First-principles data

compound	system	theory	remark	result
GaN(0001), with OH on three in four of the top Ga atoms and H2O on the rest, after adsorbing 5.7 HCl per nm²	reaction HCl(g) → HCl(surface, split or whole), 1.05 nm² cell	RPBE//r2SCAN+rVV10	not checked against measurements; a rebuilt layer, which a real surface needn't reach; the polar slab has an unscreened field; the starting surface has a lower form	mean energy of reaction for building up this coverage from zero -0.87 eV; mean energy of reaction for raising the coverage from 3.8 per nm² to this value -1.40 eV
F-adsorbed InP(110) (θ = 20.4 F/nm², initially adsorbate-free surface)	reaction F(g) → F(surface), A = 1.47 nm² per surface cell	rev-vdW-DF2//r2SCAN+rVV10	r2SCAN+rVV10 missed its lab check on metals; a rebuilt layer, which a real surface needn't reach	mean energy of reaction for building up this coverage from zero -4.44 eV